r²SCAN+rVV10 gives BeSO4·4H2O (I-4c2) an E(VB) − E(VB−1) of 0.00 eV. r2SCAN meta-GGA gives CsBaSiO4H (P21) an E(VB) − E(VB−1) of 0.00 eV. r²SCAN+rVV10 gives CuFr2BrCl6 (I4/mmm) an E(VB) − E(VB−1) of 0.00 eV. r2SCAN meta-GGA gives FrRa2Zn2F9 (R3m) an E(VB) − E(VB−1) of 0.00 eV. r²SCAN+rVV10 predicts that Cs5I3Br2 (C2/m) has an E(VB) − E(VB−1) of 0.00 eV. r²SCAN+rVV10 predicts that Tl2Sc2SnSe6 (C2/m) has an E(VB) − E(VB−1) of 0.49 eV. r²SCAN+rVV10 predicts that RhBa6N2Cl3 (C2/m) has an E(VB) − E(VB−1) of 0.08 eV. r²SCAN+rVV10 gives C14H13N2O6V (P-1) an E(VB) − E(VB−1) of 0.03 eV.